DFT results

optPBE-vdW predicts that titania (I41/a) (on the lattice of NbO2) has a conduction-band effective mass of 1.32 mₑ. In the lab, unstrained TiO2 (anatase, I41/amd) shows an electron mass of 1 m_e (single crystal).
DFT (PBEsol) gives Lu3Ga2Al2N7 (R3m) a conduction-band effective mass of 0.27 mₑ.
TM gives CdHfN2 (I41/amd) a conduction-band effective mass of 0.21 mₑ.
hybrid DFT (HSE06) predicts that As3N5 (C2/c) (at 15 GPa) has a conduction-band effective mass of 0.34 mₑ.
r²SCAN+D3(BJ) predicts that C24H16F4I2N2 (P-1) (remark: doubtful: the k-points may have missed a band edge, or a crossing of bands) has a conduction-band effective mass of 6.92 mₑ.
WC predicts that cesium hexabromotantalate(V) (R-3) has a conduction-band effective mass of 0.68 mₑ.
DFT (PBEsol) gives Na2TlSbO4 (I-42m) a conduction-band effective mass of 0.89 mₑ.
DFT (r2SCAN) gives Ga2Al3BAs6 (Cm) (+1.2% biaxial strain in the (010) plane) a conduction-band effective mass of 0.18 mₑ.
DFT (r2SCAN) gives Mg4CdHgTe6 (P1) a conduction-band effective mass of 0.19 mₑ.
AK13 predicts that ZnAl3AsTe4 (P1) (remark: doubtful) has a conduction-band effective mass of 0.51 mₑ.
HLE17 predicts that ordered Mg0.25Cd0.25Hg0.5Se (R3m) has a conduction-band effective mass of 0.08 mₑ.
GLLB-SC gives InGaSSe (Pmn21) a conduction-band effective mass of 0.44 mₑ.
PBEsol+D3(BJ) predicts that C7H7ClO4 (P-1) (remark: doubtful) has a conduction-band effective mass of 7.03 mₑ.
HLE16 gives HfZr2S3Se3 (Cm) (+0.8% biaxial strain in the (001) plane) (remark: doubtful) a conduction-band effective mass of 0.86 mₑ.
TPSS predicts that tetragonal potassium niobium oxide (+1.8% shear strain between [110] and [001]) (remark: doubtful: the cells may differ in a second way, such as a distortion that only some of them made, so their differences needn't come from the stated change) has a conduction-band effective mass of 0.52 mₑ.
mBJ predicts that cesium orthoarsenate (Imm2) has a conduction-band effective mass of 0.50 mₑ.